DFT results

HfO2 in Pca21, Hf-site Ta paired with O-site N, charge +1, spin 1/2, on the O site with 3 Hf at a mean 2.10 Å, about C1 symmetry, nucleus: Hf with 6 O at 2.03 to 2.24 Å and 1 N at 2.25 Å, 2.25 Å from the atom with the most spin by PBEsol on HSE06 geometries (remark: hardly checked against measurements for such a metal; the electron may be partly the host's own; the isotropic part lacks core polarization) => isotropic ¹⁷⁷Hf hyperfine coupling a -12.3 MHz, axial ¹⁷⁷Hf hyperfine coupling b (A∥ = a + 2b) -0.43 MHz
HfSiO4 in I41/amd, P on Si's site next to Ti on Hf's site, charge 0, spin 1/2, about C2v symmetry, nucleus: Hf with 8 O at 2.11 to 2.27 Å, 3.71 Å from the atom with the most spin, mean of 2 alike by PBEsol on HSE06 geometries (remark: hardly checked against measurements for such a metal; the isotropic part lacks core polarization) => isotropic ¹⁷⁷Hf hyperfine coupling a 4.14 MHz, axial ¹⁷⁷Hf hyperfine coupling b (A∥ = a + 2b) 0.43 MHz
ordered Hf0.5Zr0.5O2 in Pc, Hf vacancy paired with Hf-site W, polar orthorhombic phase, Hf and Zr in alternate (001) planes, charge -3, spin 1/2, about C1 symmetry, nucleus: Hf with 7 O at 2.07 to 2.21 Å, 3.75 Å from the atom with the most spin by PBEsol on HSE06 geometries (remark: hardly checked against measurements for such a metal; the isotropic part lacks core polarization) => isotropic ¹⁷⁷Hf hyperfine coupling a 2.21 MHz, axial ¹⁷⁷Hf hyperfine coupling b (A∥ = a + 2b) 0.30 MHz